DFT results

We ran HISS on O vacancy with added Se near the amorphous SiO2/amorphous InGaZnO4 interface (0.8 Å into the a-InGaZnO4 from interface 1) (remark: one site in one model; a lower structure may be missing; not checked against measurements) and found that its binding energy with respect to atomic Se (positive = exothermic binding), q = +2 → +2 is 1.18 eV and its dissociation energy for release of a free Se atom, E_F = E_CBM of a-InGaZnO4 is 3.32 eV.